PBE gives YAg2 in I4/mmm a volume of 21.7 Å³ per atom.